Within r²SCAN ΔSCF on r²SCAN+rVV10 geometries, a surface Mo atom (bonded to 10 Mo, and to Mo of the adsorbate; 0.1 Å below the adsorbate-free surface's top heavy atom; one of 2 alike) beside the adsorbed product of the step MoCl3* → MoCl2* + Cl* (earlier: MoCl5 dissociates at its bond to Cl, then the fragment gives Cl to the face) on pristine Mo(110) (θ = 0.89 nm⁻²) (remark: its lab check passed, but had no case like this; the product may have lower forms) is found to have a Mo 3d5/2 binding energy (referenced to the Fermi level, calibrated to one measured line) of 227.44 eV, a Mo 3d5/2 CLS relative to the substrate component of -0.45 eV, an initial-state term of ΔE_B(Mo 3d5/2) relative to the substrate line of -0.52 eV and a screening component of the substrate-referenced molybdenum 3d5/2 binding-energy shift of 0.07 eV.